First-principles data

## Sb₂S₃ (space group #12), point defect Hᵢ
r2SCAN+rVV10 with HSE06 band edges results
transition level (−1/+1) above Ev: 1.30 eV
transition level (−1/+1) below Ec: 0.46 eV